First-principles data

The etch step (*N)2(*NH)SiF + HCl(g) → (*N)(*NH)SiClF + *NH (HCl breaking the Si-N back bond (to *N)) on amorphous Si3N4 with F and NH surface densities of 4.3 and 4.3 nm⁻², respectively (central Si with r(Si–F) = 1.59 Å and r(Si–N) = 1.69, 1.80, 1.84 Å before reaction, scissile bond 1.80 Å, A_cell = 1.16 nm²) was studied in r²SCAN+rVV10 (remark: one patch of a glass that a learned potential made; one site of one small amorphous model; the surface is metastable, as it has a lower form), where its Hirshfeld charge of the reacting Si atom (at the transition state) equals 0.55 e, its Hirshfeld charge of the reacting Cl atom (at the transition state) equals -0.28 e and its Hirshfeld charge of the reacting H atom (at the transition state) equals 0.07 e.